Calculated properties

gaseous Pt(MeCp)HMe2 (name: hydridodimethyl(methylcyclopentadienyl)platinum) was studied in ωB97X-D3(BJ), where its smallest platinum–carbon internuclear separation (central atom to ligand) equals 2.055 Å, its longest Pt–C distance from the central atom to a ligand equals 2.323 Å, its distance from central Pt to ligand H equals 1.545 Å, its bond angle ∠(C–Pt–C) equals 86 deg, its C-Pt-H bond angle (min.) equals 82 deg and its max. bond angle C-Pt-H equals 83 deg.